We ran DFT (r2SCAN) on tetragonal Ni4CoSi10 [I4/m] ((001) in-plane biaxial strain of +2%, no out-of-plane cell relaxation) and found that its DOS near E_F (about ±0.4 eV) is 0.218 states/eV per atom and its mean in-plane stress σ_∥ (positive = tensile) is 6.882 GPa.
We ran DFT (PBEsol) on WIn2B2 [Imm2] and found that its atomic volume is 15.4 Å³ per atom.
We ran HSE06@PBE on monoclinic Zn2HgBeTe4 [C2] and found that its computed E_gap is 1.82 eV.
When Ge3SiO8 [C2] (+1% biaxial strain in the (001) plane) is calculated with DFT (r2SCAN), the longest Si–X distance (X = first-shell neighbor) is 1.622 angstrom and the perpendicular strain ε_⊥ along the (001) normal is -0.272 %.
We ran hybrid DFT (HSE06) on a sheet of TiHf2S4Se2 and found that its computed E_g (direct) is 1.178 eV.
We ran PBE0@PBE on monoclinic Sn3SiO8 [C2/m] and found that its computed E_g (direct) is 3.493 eV.
When anatase-type tin(IV) oxide is calculated with SevenNet-0 (machine-learned potential), the incompressibility is 135 GPa. In experiments on SnO2 (rutile, P42/mnm), the bulk modulus is 218 GPa (K' assumed 7).
When monoclinic W3NbS2Se6 [Pm] is calculated with PBE+D3(BJ), the atomic volume is 19.4 Å³ per atom.
We ran DFT (PBEsol) on a free-standing 2D crystal of TiHf2Se3Te3 (biaxially strained in plane by +1.5%) (remark: doubtful) and found that its DOS near E_F (about ±0.2 eV) is 0.234 states/eV per atom.
When Ba2SmCu3O7 [Pmmm] (-3% biaxial strain in the (001) plane) is calculated with hybrid DFT (HSE06), the computed E_gap is 0.00 eV.
We ran PET-OMat-S (machine-learned potential) on monoclinic SnNiCu2 [Pm] (remark: without LO-TO splitting) and found that its top zone-centre optical mode is 228 cm^-1.
We ran DFT (LDA) on RbW2O6 [Fd-3m] and found that its cell parameter a is 10.24 angstrom, its calculated density is 6.797 g cm⁻³, its average nearest-neighbour interatomic distance is 2.060 angstrom, its shortest O–neighbor distance in the first coordination shell is 1.916 angstrom and its longest O–X distance (X = first-shell neighbor) is 1.916 angstrom.